DFT results

Cu/Cu(111), single adatom at an A-type step with alternating Cu and Si edge atoms / PBEsol (remark: the same calculation in r2SCAN+rVV10 missed its lab check on barriers; the added element's arrangement is assumed) / upper-terrace diffusion barrier (hopping) 0.092 eV / E_a for hopping along the step foot 0.445 eV / step-down diffusion barrier via the hopping mechanism, relative to the upper-edge site 0.292 eV / Ehrlich–Schwoebel barrier for hopping (step-descent saddle energy minus terrace saddle energy) 0.247 eV / exchange barrier for interlayer transport down the step, measured from the upper-edge site 0.221 eV / ES barrier for descent by exchange, E_saddle(step) − E_saddle(terrace) 0.176 eV
single Mo adatom at an A step (with a square microfacet) of Rh(111) / RPBE (remark: the same calculation in r2SCAN+rVV10 missed its lab check on barriers; the adatom is metastable, as it's lower once it enters or rearranges the surface) / upper-terrace diffusion barrier (hopping) 0.420 eV / E_a for hopping along the step foot 0.797 eV / step-down diffusion barrier via the hopping mechanism, relative to the upper-edge site 1.069 eV / Ehrlich–Schwoebel barrier for hopping (step-descent saddle energy minus terrace saddle energy) 0.786 eV / exchange barrier for interlayer transport down the step, measured from the upper-edge site 0.235 eV / ES barrier for descent by exchange, E_saddle(step) − E_saddle(terrace) -0.048 eV
a single Ru adatom at a close-packed step of Mo(110) / r2SCAN+rVV10 (remark: this method missed its lab check on barriers; the slab's magnetism may be an artefact) / upper-terrace diffusion barrier (hopping) 0.791 eV / E_a for hopping along the step foot 0.620 eV / step-down diffusion barrier via the hopping mechanism, relative to the upper-edge site 1.337 eV / Ehrlich–Schwoebel barrier for hopping (step-descent saddle energy minus terrace saddle energy) 0.937 eV / exchange barrier for interlayer transport down the step, measured from the upper-edge site 0.985 eV / ES barrier for descent by exchange, E_saddle(step) − E_saddle(terrace) 0.585 eV
Ru monomer at an A step (square microfacet) on Ru(0001), with Ag at every third edge site / PBEsol (remark: the same calculation in r2SCAN+rVV10 missed its lab check on barriers; the adatom is metastable, as it's lower once it enters or rearranges the surface; the added element's arrangement is assumed) / upper-terrace diffusion barrier (hopping) 0.993 eV / E_a for hopping along the step foot 1.699 eV / step-down diffusion barrier via the hopping mechanism, relative to the upper-edge site 1.051 eV / Ehrlich–Schwoebel barrier for hopping (step-descent saddle energy minus terrace saddle energy) 0.528 eV / exchange barrier for interlayer transport down the step, measured from the upper-edge site 0.484 eV / ES barrier for descent by exchange, E_saddle(step) − E_saddle(terrace) -0.040 eV
single Al adatom at a step running parallel to the close-packed rows of Al(100) / r2SCAN+rVV10 (remark: this method missed its lab check on barriers) / upper-terrace diffusion barrier (hopping) 0.632 eV / E_a for hopping along the step foot 0.316 eV / step-down diffusion barrier via the hopping mechanism, relative to the upper-edge site 0.846 eV / Ehrlich–Schwoebel barrier for hopping (step-descent saddle energy minus terrace saddle energy) 0.203 eV / exchange barrier for interlayer transport down the step, measured from the upper-edge site 0.447 eV / ES barrier for descent by exchange, E_saddle(step) − E_saddle(terrace) -0.195 eV
one adsorbed Co atom at a B-type step (triangular, {111}-like step face) on Co(0001) / r2SCAN+rVV10 (remark: this method missed its lab check on barriers) / upper-terrace diffusion barrier (hopping) 0.034 eV / E_a for hopping along the step foot 0.291 eV / step-down diffusion barrier via the hopping mechanism, relative to the upper-edge site 0.846 eV / Ehrlich–Schwoebel barrier for hopping (step-descent saddle energy minus terrace saddle energy) 0.843 eV / exchange barrier for interlayer transport down the step, measured from the upper-edge site 0.127 eV / ES barrier for descent by exchange, E_saddle(step) − E_saddle(terrace) 0.124 eV
one adsorbed Ir atom at a B-type step (triangular microfacet) of Ir(111) with an alternating Ir–Ni step edge / r2SCAN+rVV10 (remark: this method missed its lab check on barriers; the adatom is metastable, as it's lower once it enters or rearranges the surface; the slab's magnetism may be an artefact; the added element's arrangement is assumed) / upper-terrace diffusion barrier (hopping) 0.349 eV / E_a for hopping along the step foot 0.871 eV / step-down diffusion barrier via the hopping mechanism, relative to the upper-edge site 0.871 eV / Ehrlich–Schwoebel barrier for hopping (step-descent saddle energy minus terrace saddle energy) 0.277 eV / exchange barrier for interlayer transport down the step, measured from the upper-edge site 0.350 eV / ES barrier for descent by exchange, E_saddle(step) − E_saddle(terrace) -0.244 eV
single Ru adatom at a triangular-microfacet step edge (B step) on the (111) face of Pt / PBEsol (remark: the same calculation in r2SCAN+rVV10 missed its lab check on barriers) / upper-terrace diffusion barrier (hopping) 0.219 eV / E_a for hopping along the step foot 0.683 eV / step-down diffusion barrier via the hopping mechanism, relative to the upper-edge site 0.700 eV / Ehrlich–Schwoebel barrier for hopping (step-descent saddle energy minus terrace saddle energy) 0.356 eV / exchange barrier for interlayer transport down the step, measured from the upper-edge site 0.308 eV / ES barrier for descent by exchange, E_saddle(step) − E_saddle(terrace) -0.036 eV